Simulation summary

Calculations on Ag3MgCl8 (C2/m) with HSE06 yield a maximum absolute site-projected moment within Ag spheres of 0.42 Bohr magnetons and a maximum absolute site-projected moment within Cl spheres of 0.25 Bohr magnetons.